## H loss from adsorbed N2H4 to give NH2NH* and H* on Ir(211) after preadsorption of 1.6 C5H5 per nm², in-plane cell area 1.82 nm²
rev-vdW-DF2 results
remark: this method missed its lab check on clean surfaces' barriers; the clean surface's cell may differ in width
energy of the transition state less that on the clean surface, both relative to the gas: 0.38 eV